Simulation summary

r2SCAN meta-GGA gives Ca3Cu6Ga5 [Immm, no. 71] a magnetic moment of 0.00 μB per atom. r2SCAN+rVV10 gives Bi2Sn4Se7 [C2/m] a formation energy of -0.41 eV per atom. r2SCAN+rVV10 gives the (3 1 0) surface plane of ZnSc2S4 thiospinel a surface energy of 0.90 J/m². HSE06 hybrid DFT gives TiO(SO4) (titanium(IV) oxysulfate) [C2/c, no. 15] a calculated band gap of 4.33 eV. r2SCAN meta-GGA gives Li6Au3Tl [P2_1/m, no. 11] a formation energy of -0.44 eV per atom. r2SCAN meta-GGA gives the (30-31) surface plane of Pm3Er [P6_3/mmc, no. 194] a surface energy of 0.94 J/m². r2SCAN+rVV10 gives Tl5Cd2Te5 [C2/m, no. 12] a shear modulus of 10 GPa and a Young's modulus of 27 GPa. r2SCAN meta-GGA predicts that the (0001) surface plane of BaSb2B2O7 [R32, no. 155] has a surface energy of 0.35 J/m². r2SCAN meta-GGA gives the (0 0 1) surface plane of Ta2Ge [Pnma, no. 62] a surface energy of 2.29 J/m². r2SCAN meta-GGA predicts that Gd3WO6(BO3) [P6_3, no. 173] has a density of 7.84 g/cm³, an energy above competing phases of -4 meV/atom and a cohesive energy of 6.97 eV/atom. r2SCAN meta-GGA predicts that Sr2RhC2 [P-3m1, no. 164] has a calculated band gap of 0.00 eV. HSE06 hybrid DFT gives ThB2O5 [C2/c, no. 15] a calculated band gap of 6.94 eV. r2SCAN meta-GGA gives SnS2 (tin(IV) sulfide) [Fd-3m, no. 227] a volume of 23.7 Å³ per atom. r2SCAN+rVV10 predicts that KBaAg2Te4 [I4mm, no. 107] has a least plasma energy over polarisations of 0.12 eV, a ratio of the second-greatest to the greatest of the three principal plasma energies of 1, a share of sunlight that a flat surface absorbs of 51 %, a transmittance of daylight through a film 10 nm thick of 87 %, a plasmonic quality −ε1/ε2 at 633 nm of 0.00 and a reflectance at 633 nm of 45 %. r2SCAN meta-GGA gives RhGa2Si2 [C2/m, no. 12] a formation energy of -0.24 eV per atom. r2SCAN, harmonic gives Ti4GaC2 [Cmcm, no. 63] a lowest optical phonon at Γ (negative if imaginary) by r2SCAN of 105 cm⁻¹, a highest phonon at Γ without the LO shift by r2SCAN of 631 cm⁻¹, a lowest phonon among the waves that double the cell (negative if imaginary) by r2SCAN of 64 cm⁻¹, a most imaginary phonon (negative, or 0 if there is none) by r2SCAN of 0 cm⁻¹, a top of the phonon spectrum by r2SCAN of 631 cm⁻¹ and a mean phonon frequency by r2SCAN of 336 cm⁻¹. r2SCAN meta-GGA gives Zn4Te3S [P-43m, no. 215] a bulk modulus of 55 GPa. HSE06 hybrid DFT gives BaCaHf2O6 [I4mm, no. 107] a calculated band gap of 5.32 eV. HSE06 hybrid DFT gives GaAlN2 [P3m1, no. 156] a calculated least direct gap of 4.25 eV. AMSET without the carriers' screening of phonons (r2SCAN's bands fitted to HSE06's, with spin-orbit coupling) gives orthorhombic magnesium silicon nitride a share of polar phonons in the pure crystal's scattering of holes at 900 K of 86 %, a ratio of the best axis's peak power factor with holes at 900 K by AMSET to the worst axis's at that doping of 4.0, a peak power factor with holes at 900 K by AMSET along the best axis of 10.5 μW/(cm K²), a conductivity with 10¹⁹ holes per cm³ at 900 K by AMSET of 3 S/cm and a mobility with 10¹⁹ holes per cm³ at 900 K by AMSET of 2 cm²/(V s). r2SCAN+U gives Li3Ni5O10 [P-1, no. 2] a shear modulus of 55 GPa and a Young's modulus of 141 GPa. a photodiode's simulation (drift-diffusion, with HSE06's gap and AMSET on r2SCAN's bands) gives CsSbSe2 [P2_1/c, no. 14] a bandwidth-efficiency product of 0.00 GHz and a quantum efficiency at 780 nm of 0.00 %. r2SCAN meta-GGA gives the (11-20) surface plane of BaHgO2 [R-3m, no. 166] a surface energy of 0.43 J/m². r2SCAN meta-GGA gives Sc4AsSe3 [I4/mmm, no. 139] a magnetic moment of 0.00 μB per atom. r2SCAN meta-GGA predicts that LiTiGa6 [P4/mmm, no. 123] has a formation energy of -0.23 eV per atom. r2SCAN meta-GGA gives YPt2Ge [Pnma, no. 62] a rise of the highest Raman-active line for 1% of linear compression of 13.16 cm⁻¹. r2SCAN+rVV10 gives ScInS3 [R-3, no. 148] a density of 3.96 g/cm³, an energy above competing phases of 31 meV/atom and a cohesive energy of 4.68 eV/atom. Meep, on r2SCAN predicts that Pm6BiO12 [R-3, no. 148] has a wire-grid extinction ratio at 365 nm of 3.6 dB and a wire-grid transmittance at 365 nm of 85 %. r2SCAN+rVV10 gives Pb4Zr3TeO13 [R3m, no. 160] a magnetic moment of 0.00 μB per atom. r2SCAN meta-GGA gives SrBON [P2_1/c, no. 14] a static dielectric constant of 10.2. r2SCAN+rVV10 predicts that the (11-28) surface of SrGaGe [P63/mmc] has a work function of 3.53 eV. Meep, on r2SCAN predicts that L11 PdAg [R-3m, no. 166] has a wire grid's extinction ratio at 365 nm of 21.8 dB and a wire grid's transmittance at 365 nm of 65 %.